Computed values

double perovskite TaAlCa2O6(010), 8.1 Å film / HSE06 / CBM depth below vacuum 2.13 eV
Na2AgAsS4 in I-4, (100) surface, 3.5 Å film / LDA / CBM depth below vacuum 4.09 eV
trigonal BiPbCsCl6(11-20) in P312, trigonal, 14.6 Å film / r2SCAN+rVV10 / CBM depth below vacuum 3.12 eV
trigonal RhPCl2 in P3m1, trigonal, two-dimensional (2D) nanosheet, 1 layer / rVV10 (remark: doubtful) / CBM depth below vacuum 5.42 eV